Simulation summary

## FrLa(SeO3)2 (C2/c)
r2SCAN results
heat of formation: -1.89 eV atom⁻¹